DFT results

calcium zirconium titanium oxide Ca2ZrTiO6 (P4/mmm, tetragonal)
functional: DFT-r2SCAN
computed band gap: 2.1 eV